First-principles data

Task: estimate the r2SCAN result for N_C–Al_C in diamond (C) (charge -2, Cs symmetry, local vibrational mode: the only one).
Answer: vibrational frequency in the harmonic approximation 1484 1/cm, harmonic vibrational frequency (96-site supercell, single k-point) 1526 1/cm and localised-mode wavenumber in the harmonic approximation for ¹⁵N rather than ¹⁴N on the defect's N site 1459 1/cm

Q: What does binary-encounter-Bethe (BEB) theory on G0W0 levels//ωB97X-D3(BJ) give for gaseous NbFCl4 (name: tetrachlorofluoroniobium) (remark: not checked against measurements)?
A: The σ_ion (total, electron impact, 100 eV) is 17.8 Å², the σ_ion (total, electron impact, 200 eV) is 14.2 Å², the σ_ion (total, electron impact, 500 eV) is 8.37 Å² and the σ_ion (total, electron impact, 1000 eV) is 5.07 Å².

Task: estimate the r2SCAN result for Cu_In in ordered In₀.₂₅Al₀.₇₅As (space group P4̄3m) (an ordered alloy) (remark: the spin is unsure).
Answer: N_unpaired (q = -1) 1 and N_unpaired (q = -2) 0.0

Task: estimate the DD-PBE0 on HSE06 geometries result for a vanadium-on-germanium substitution in rutile GeO₂ (charge 0, spin 1/2, about D2h symmetry, nucleus: V with 6 O at 1.91 to 1.92 Å, part of the defect and with the most spin).
Answer: spin-up minus spin-down electron count in the atom's Voronoi cell 0.983 electrons

Q: What does HSE06-D3(BJ)//r2SCAN+rVV10 give for the reaction O-H* + O-Al(NMe2)2* → (O)2Al(NMe2)* + HNMe2 (later ligand exchange; following O-H* + Al(NMe2)3 → O-Al(NMe2)2* + HNMe2; the grafted Al is bonded to one O and one OH of the surface) on amorphous SiO₂ with a surface OH density of 4.1 nm⁻² (1.45 nm² cell) (remark: not checked against measurements; may be largely strain; one patch of a glass that a learned potential made)?
A: The reaction energy ΔE with the products at infinite separation is 1.42 eV, the ΔEr to the adsorbed state, before desorption is -0.44 eV and the E_des of the gas-phase product is 1.86 eV.

Q: What does PBEsol ΔSCF on r2SCAN geometries give for Hᵢ–Be_B in cubic BAs (space group F4̄3m) (charge 0, atom: As with 1 H at 1.63 Å, 3 B at 2.06 to 2.07 Å and 1 Be at 2.44 Å, 1.6 Å from the defect) (remark: such values missed their lab check; one k-point can split like atoms by about 0.3 eV)?
A: The As 3d core-level shift relative to the perfect crystal is 0.38 eV.

Q: What does rev-vdW-DF2//r2SCAN+rVV10 give for a neutral Al atom on Si's site in Br-terminated Si(001)-(2×1) (2.36 nm² cell) (remark: r2SCAN+rVV10 missed its lab check)?
A: The surface-layer segregation energy, referenced to the ninth layer, negative if favourable is -0.72 eV, the E(layer 2) − E(layer 9) is -0.04 eV, the E_seg(9→3), inter-row site, negative = favourable is -0.22 eV, the third-layer segregation energy under a dimer row, referenced to the ninth layer, negative if favourable is 0.10 eV, the energy of the atom in the fourth layer between the dimer rows relative to the ninth layer is -0.15 eV and the fourth-layer segregation energy under a dimer row, referenced to the ninth layer, negative if favourable is 0.08 eV.

Q: What does RPBE on r2SCAN geometries give for rhodium diffusion by exchange with a vacancy in TiSi (titanium silicide) (space group Pnma) (on Si's site, paired with a vacancy of Si, axes b < c < a) (remark: the same calculation in r2SCAN missed its lab check; an upper bound)?
A: The activation energy of diffusion at a fixed vacancy concentration is 1.83 eV.